Computed values

Q: What does ωB97X-D3(BJ) give for an intermediate of the gas-phase ligand exchange TaH2F3 + BH3 → TaH3F2 + BH2F (singlet, with both the old and the new bonds)?
A: The d(Ta–F) for the bond broken by the reaction is 2.24 Å, the bond order (Mayer) of the Ta–F bond broken on going from reactants to products is 0.31, the d(B–H) for the bond broken by the reaction is 1.29 Å, the bond order (Mayer) of the B–H bond broken on going from reactants to products is 0.61, the Ta–H distance (bond formed in the reaction) is 2.01 Å and the Ta-H MBO (bond formed on reaction) is 0.35.